[r2SCAN+rVV10] hexafluoroacetylacetone (enol) adsorbed on bare Si(100), with buckled dimers (p(2×2)), molecular adsorbate, areal density 0.85 nm⁻² (remark: this method missed its lab check): E_slab+ads − E_slab − E_ads,free = -3.10 eV
[r2SCAN+rVV10] amorphous Ta2O5 with 4.7 OH per nm², reaction HfCp(OMe)3 → HfC8H14O3(H)* (in which the surface's O-H bond parts, with what it took from the surface in brackets; HfCp(OMe)3 = (cyclopentadienyl)trimethoxohafnium), 1.27 nm² cell (remark: not checked against measurements; one patch of a glass that a learned potential made; the slab has a lower form): energy change of reaction from isolated reactants to adsorbed products = -2.31 eV
[ωB97M-V/SMD//B3LYP-D4 with 12 explicit outer waters and a learned potential's vibrations] aqueous conversion of [In(C2H3O2)2(H2O)4]⁺ (octahedral, singlet, ligand bound by 2 carboxyl O) to [In(C2H3O2)2(H2O)3]⁺ (pentagonal bipyramidal, singlet, ligand bound by 4 carboxyl O), balanced by liquid water; ligand, in any protonation state: acetate (remark: not checked against measurements; unsure by about 10 kJ/mol): standard ΔG at 25 °C = 3.0 kJ mol⁻¹
[HSE06 on r2SCAN geometries] amorphous InGaZnO4 (cooled at 270 K/ps), O atom (bonded to 1 In, 1 Ga and 1 Zn; to 2 In, 1 Ga and 1 Zn without the defect; 1.55 Å from the defect) at interstitial H (charge -1; as a hydroxyl; nearest metals Zn at 2.6 Å, In at 2.7 Å, In at 2.7 Å, In at 2.7 Å and In at 2.9 Å) (remark: such values missed their lab check; a learned potential made the glass; it may ionize in a larger cell; metals trap two of the electrons, and in HSE06 such forms are almost never as stable as charge +1): NQCC C_Q for ¹⁷O = 3.05 MHz
[harmonic transition-state theory on RPBE//rev-vdW-DF2] reaction CH3NCH* → CH2NCH* + H* on Ru/Si-terminated CsCl-type RuSi(110): log10 k_fwd (s⁻¹) at 200 °C = -4.8, log10 k_fwd (s⁻¹) at 300 °C = -1.9, log10 k_fwd (s⁻¹) at 400 °C = 0.1, log10(k_rev/s⁻¹) at 300 °C, per site at unit coverages = 5.1
[transition-state theory on optB88-vdW//r2SCAN+rVV10] Cu2O(100) with 5.6 bridging OH per nm² (a model of copper's native oxide), reaction [C2H5O]* + HfCl4 → Cl* + [C2H5O]HfCl3 at a full inhibitor layer of ethanol (bound by EtOH + OH* → C2H5O* + H2O; 5.6 per nm²), less one molecule per cell,, 1.43 nm² cell, gas at 10 Pa (remark: not checked against measurements; from a constrained structure, not a true saddle; with estimated vibrations): Arrhenius activation energy of the reaction from the adsorbed state at 250 °C = 0.88 eV, log10 of the first-order rate constant for reaction of the adsorbed species, in s⁻¹, at 250 °C = 4.6, log10 of the reactive sticking probability at 250 °C = -4.2
[r2SCAN meta-GGA] amorphous In-Ga oxide (In:Ga = 1:2), O atom (bonded to 2 In and 2 Ga; to 1 In and 2 Ga without the defect; 2.99 Å from the defect) at an O vacancy (charge 0; the missing O was bonded to 1 In and 2 Ga; nearest metals Ga at 1.4 Å, Ga at 2.0 Å, In at 2.1 Å, Ga at 3.4 Å and Ga at 3.4 Å) (remark: not checked against measurements; a learned potential made the glass; with the core hole its sign may differ): initial-state ΔBE(O 1s) vs. the O mean in the defect-free film = 0.84 eV, initial-state ΔBE(O 1s) vs. the same atom without the defect = 0.21 eV
[r2SCAN+rVV10//rev-vdW-DF2] ScCp2Cl adsorbed on Sc/Si-terminated ScSi(010) (axes c < a < b) (remark: the same calculation in rev-vdW-DF2 missed its lab check): chemisorption or physisorption energy (negative if bound) = -2.55 eV, E_f (vs. Sc(s), CH4(g), HCl(g), H2(g)) = 6.28 eV
[ωB97X-D3(BJ)] gaseous As(SiH3)3⁻, doublet, anion of: tris(silyl)arsine: shortest central atom–ligand distance d(As–Si) = 2.296 angstrom, largest As–Si separation between centre and ligand = 2.802 angstrom, smallest ∠(Si–As–Si) = 83 deg, ∠(Si–As–Si)_max = 91 deg
[r2SCAN + Landauer transport] N at the Σ5 (310)[001] symmetric tilt grain boundary of Cu (fcc), interstitial solute, areal density 4.95 nm⁻² (remark: this method missed its lab check on pure metals' clean boundaries; may not be converged): segregation-induced change in GB specific resistance = 0.8 fΩ m², ASR (area-specific resistance) = 0.952 fΩ m², R̄ = 52.1 %, specific Landauer conductance (per unit area) = 0.5474 ×10¹⁵ S/m²
[r2SCAN-D4//ωB97X-D3(BJ)] the gas-phase dissociative ionization e⁻ + InMe2(AsH3) → InMe2 + AsH3⁺ + 2 e⁻ (remark: not checked against measurements): thermodynamic threshold (T = 0 K) = 9.92 eV
[RPBE] Ru at the Cu(111)‖3C-SiC(111) coincidence interface, SiC being Si-terminated, solute coverage 1 atom per 0.72 nm², 13:9 coincidence cell, 13.9° rotation, SiC strained -1.4% and -1.4% (remark: the same calculation in r2SCAN missed its lab check; an idealized interface, with no sites tried inside the SiC; the conductor would break within itself first): solute-induced change in the work of separation per solute atom in the Rice-Wang model, solute on the Cu side after fracture (negative = embrittling) = 1.04 eV
[ωB97M(2)//PBE0-D3(BJ)] gas-phase reaction MoO2HI → MoO2 + HI (remark: not checked against measurements; the saddle lies below the separated products; the products need a change of spin): one-step activation enthalpy at 298 K = 269.6 kJ mol⁻¹
[harmonic transition-state theory on r2SCAN+rVV10//rev-vdW-DF2] the reaction SiIN(C(CH3)(NCH3))(CH3)* → Me-amd* + SiI* on Si-terminated MnP-type RhSi(011) (axes b < a < c), Me-amd: N,N'-dimethylacetamidinate (remark: the same calculation in rev-vdW-DF2 missed its lab check on barriers; a lower minimum than the products' lies just after the saddle): log10(k_rev/s⁻¹) at 300 °C, per site at unit coverages = 10.5
[rev-vdW-DF2] W in place of one Ru atom 2.3 Å below the stepped Ru(10-15) surface (remark: this method missed its lab check on pure metals): E_f(W_Ru) with respect to solid W and Ru = -0.61 eV, energy of segregation from the corresponding site 3.9 Å deep to this site (negative if favorable) = -0.26 eV
[ωB97M-V//r2SCAN+rVV10] bare tetragonal SrTiO3(001), SrO-ended, etch step *OH + *OH → *O + H2O(g) (H2O forming from OH and a neighbouring OH; once the site has reacted with 2 HF), 1.21 nm² cell (remark: not checked against measurements; the initial surface may have a lower form): activation energy = 0.89 eV, barrier for the reverse step, starting from an intermediate = 0.16 eV